DFT results

| formula | symmetry | method | CdSnBr4–CdSnI4 mixing energy (C2/m endmembers as reference) [meV/atom] | directionally averaged hole effective mass (harmonic mean) [m0] |
|---|---|---|---|---|
| CdSnI3Br | Cm, #8 | rev-vdW-DF2 | 6.386 | 0.937 |